compound; functional; remark; migration energy of the substitutional copper–ruthenium vacancy complex along [1-210] [eV]; migration energy of the substitutional copper–ruthenium vacancy complex along [10-1-2] [eV]
Cu diffusion along the [1-210] symmetric tilt boundary with a (10-11) boundary plane in hcp Ru; DFT-r2SCAN; this method missed its lab check; 1.87; 2.52